Computed values

Ca2WPN5 (Cc, no. 9); DD-r²SCANH with spin-orbit coupling; theoretical energy band gap 4.08 eV
MnSbO4 (P2/c, no. 13); PBEsol; theoretical energy band gap 0.00 eV
orthorhombic perovskite NaNiF3; PBE; theoretical energy band gap 1.65 eV
RbF3 (R-3m, no. 166); GW (G0W0 from r²SCAN); theoretical energy band gap 7.41 eV
Dy3HgC (Pm-3m, no. 221); r²SCAN+rVV10 (remark: 4f levels left out); theoretical energy band gap 0.00 eV
NaMnF5 (C2/c, no. 15); r2SCAN; theoretical energy band gap 1.96 eV
BaSi2 (P4332); r2SCAN; theoretical energy band gap 0.19 eV [lab value: BaSi2 (orthorhombic): band gap = 1.3 eV (polycrystal, resistivity vs temperature)]
RbOH (Amm2); HSE06; theoretical energy band gap 5.09 eV
CsYbI3 (Pnma, no. 62); HSE06; theoretical energy band gap 3.52 eV
LuMg2TaO6 (Cm, no. 8); HSE06; theoretical energy band gap 3.92 eV
As2SeS2 (C2, no. 5); HSE06; theoretical energy band gap 1.93 eV [lab value: As2SeS2 (amorphous): optical gap = 2.1 eV]
BaThCl6 (P-6, no. 174); HSE06; theoretical energy band gap 5.35 eV
ordered Sn0.5Ge0.25Si0.25 (I-42d, no. 122); HSE06; theoretical energy band gap 0.59 eV
double perovskite K2NaAlH6; GW (G0W0 from r²SCAN); theoretical energy band gap 5.19 eV
perovskite KUO3; HSE06; theoretical energy band gap 3.75 eV
CuO (P42/mmc); PBEsol; theoretical energy band gap 0.00 eV
SnIBr (Pnma); HSE06; theoretical energy band gap 2.95 eV
AlF3 (P42/mnm); r2SCAN; theoretical energy band gap 8.90 eV [lab value: AlF3 (R-3c): band gap = 11.0 eV (approximate value)]
Li3Ca2Cu2As3 (P63/mmc, no. 194); HSE06; theoretical energy band gap 0.51 eV
NaBeSiF7 (R3, no. 146); r2SCAN; theoretical energy band gap 6.52 eV
PdSCl2 (P-1, no. 2); HSE06; theoretical energy band gap 2.55 eV
Fe3ScO6 (P-1); r²SCAN+U; theoretical energy band gap 2.70 eV
Bi4SnTe4 (P-3m1, no. 164); HSE06; theoretical energy band gap 0.00 eV
CsPTeO6 (P312, no. 149); r²SCAN+rVV10; theoretical energy band gap 3.93 eV
MoMnSn4 (I422, no. 97); r2SCAN; theoretical energy band gap 0.00 eV
GaVF6 (R-3, no. 148); HSE06; theoretical energy band gap 3.73 eV
pure-silica chabazite (SiO2) (R-3m), start: r²SCAN; GW (G0W0 from r²SCAN); theoretical energy band gap 10.10 eV [lab value: SiO2 (hexagonal, P3121): band gap = 8.9 eV (direct)]
LiZrIrSn (P63mc, no. 186); r2SCAN; theoretical energy band gap 0.00 eV
elpasolite Rb2KGaF6 (Fm-3m); DD-r²SCANH with spin-orbit coupling; theoretical energy band gap 12.29 eV
Tl3PbF5 (P4/nmm); r²SCAN+rVV10; theoretical energy band gap 3.27 eV
Rb3FeO4 (P-42c, no. 112); PBE; theoretical energy band gap 0.28 eV
HgZr2O4F2 (C2/m, no. 12); r²SCANh; theoretical energy band gap 4.89 eV